formula; space group; case; functional; remark; energy of formation [eV]
trigonal Hf3TaSe8; P-3m1; neutral native Ta interstitial, 36-atom supercell, referenced to the pure elements; MACE-MPA-0 (machine-learned potential); doubtful: it includes the strain energy of another functional's geometry; 0.8
hexagonal YCo3Cu2; P6/mmm; neutral interstitial B atom, 36-atom supercell, referenced to the pure elements; SevenNet-l3i5 (machine-learned potential); -; 0.3